| crystal | symmetry | case | functional | remark | result |
|---|---|---|---|---|---|
| trigonal RbMgIrCl₆ | P312, No. 149 | neutral Hᵢ center, 27 atoms per supercell, pure elements as reference | DFT-HSE06 | doubtful: it includes the strain energy of another functional's geometry | formation enthalpy 1.37 eV |
| tetragonal WMn₂Ga | P4/mmm, No. 123 | - | DFT-r2SCAN | doubtful; without LO-TO splitting | top zone-centre optical mode 245 cm-1 |
| tetragonal Zr₄MnRh₃ | P4/mmm, No. 123 | Hf_{Zr} center (8-fold site), site fraction 1/16 | r2SCAN+SOC | - | density of states N(E) averaged over approximately E_F ± 0.4 eV 0.686 states/eV per atom |
| rhombohedral MnFe₂Ni₂ | R-3m, No. 166 | (0001) surface plane, 8.0 Å thick film | DFT-r2SCAN | - | E_surf 2.39 J m-2 |
| 1T-vanadium diselenide | - | Bi_{Se} center, site fraction 1/18 | r2SCAN+D3(BJ)-ATM | doubtful: the cells may differ in a second way, such as a distortion that only some of them made, so their differences needn't come from the stated change | density of states N(E) averaged over approximately E_F ± 0.4 eV 0.455 states/eV per atom; spin polarisation near the Fermi level 57.85 %; net μ_spin per cell 11.1 Bohr magnetons; maximum atom-resolved spin moment 1.488 Bohr magnetons |
| orthorhombic K₂LiInAs₂ | Cmce, No. 64 | - | TM | doubtful: it includes the strain energy of another functional's geometry | formation energy per atom -0.60 eV per atom |
| MgBeSi2As4 | I-4 | Ga substituting for Si (site 2 of 2), 1 in 10 | DFT-HSE06 | doubtful: it includes the strain energy of another functional's geometry | substitutional energy 0.38 eV |
| orthorhombic ordered Zr₃Sn₀.₅Ge₀.₅Si | Amm2, No. 38 | - | TPSS | - | density of states N(E) averaged over approximately E_F ± 0.4 eV 0.739 states/eV per atom |